First-principles data

At the HSE06 level, a (1 0 0) slab of CoTa₄Si in No. 97 (6.1 Å slab) shows a vacuum work function of 3.3 eV. At the r2SCAN level, AlFe₂Cr in No. 123 (remark: doubtful) shows an average volume per atom of 11 Å^3/atom. At the r2SCAN level, a (0001) slab of Mo₂W₂Ta in No. 166 (9.1 Å slab) shows a surface energy per unit area of 3.2 J/m^2. At the HSE06 level, antifluorite diberyllium carbide shows an a-axis lattice constant of 4.306 Å, a ρ_calc of 2.499 g/cm3, an average nearest-neighbour interatomic distance of 1.865 Å and an average distance between Be and its 4 nearest neighbours of 1.865 Å. When it is measured, a = 4.34 Å (CaF2 type) and the density is 2.4 g/cm³. At the optB86b-vdW level, a (1 1 1) slab of Pt₃Co in No. 221 (11.1 Å slab) shows a vacuum work function of 5.6 eV. At the HSE03 level, lead substituting for titanium (Pb_Ti) in AlTi₃C in No. 166 (substitution level 1/21) shows a N(E) within ~0.4 eV of EF of 0.558 states/eV per atom. According to r2SCAN, AlIn₃P₂Sb₂ in No. 1 has an a-axis lattice constant of 4.321 Å, a unit-cell parameter b of 8.298 Å and a lattice parameter c of 13.47 Å. According to PET-OMat-S (machine-learned potential), a neutral In vacancy in Ag9ZnIn2 in P4/mmm (24-atom cell, from the pure elements) has an E_f of 0.8 eV. According to PET-OMat-S (machine-learned potential), a (11-20) slab of Sn₂Pb₃Se₂Te₃ in No. 160 (6.6 Å slab) has a surface energy per unit area of 0.4 J/m^2. According to vdW-DF3-opt2, a neutral O vacancy (site 1 of 3) in a sheet of PdN2O6 (36-atom cell) (remark: doubtful: it relaxed to a cell whose proportions differ from the given one's by over 8%) has an E_vac − E_CBM of 5.6 eV. According to HSE06, a (11-20) slab of AlFeCu₂O₄ in No. 164 (4.2 Å slab) (remark: doubtful: the result may owe much to the strain of another method's geometry) has an IP of 5.3 eV. According to r2SCAN, a neutral gold-site vacancy (V_Au) in Au₂Mg₂Ba in No. 139 (supercell of 25 atoms) has an average outward breathing displacement of the defect's nearest neighbours of 0.070 Å and a maximum host-atom displacement of 0.155 Å.